Simulation summary

| formula | symmetry | theory | result |
|---|---|---|---|
| NaTiP2O7 | P2_1/c | r²SCAN+U shifted to the HSE06 gap | long-wavelength refractive index 1.64; ε_∞ 2.69; n at 589 nm 1.66; optical anisotropy Δn in the long-wavelength limit 0.046; Δn at 589 nm 0.052; Abbe number V_d 48 |
| Ba3GdRu2O9 | P63/mmc | DFT (r2SCAN) | average QTAIM atomic volume of Ba 23.1 Å^3; average QTAIM atomic volume of Gd 13.7 Å^3; average QTAIM atomic volume of Ru 9.9 Å^3; average QTAIM atomic volume of O 13.3 Å^3 |